Calculated properties

Crystal & Symmetry & System & Theory & Remark & Result \\
\hline
orthorhombic InGaPSb & I2$_{1}$2$_{1}$2$_{1}$ & In$_{P}^{0}$, 32-atom simulation cell, with respect to the elemental phases & r²SCAN+D3(BJ)+SOC & doubtful: it includes the strain energy of another functional's geometry & formation energy E$_{f}$ 1.9 eV \\
hexagonal YAu$_{2}$In(11$\bar{2}$0) & P6$_{3}$/mmc & 9.4 Å thick & r²SCAN & - & mean nearest-neighbor separation 2.873 angstrom; slab thickness between the outermost nuclei 7.627 angstrom; shortest interatomic contact 2.816 angstrom \\